According to rev-vdW-DF2, Pt(111) with adsorbed CH3N(CH3)NH has a shortest N–Pt bond length between adsorbate and surface of 2.09 Å, an adsorbate C–N bond length of 1.49 Å and an intra-adsorbate N–N bond length of 1.46 Å.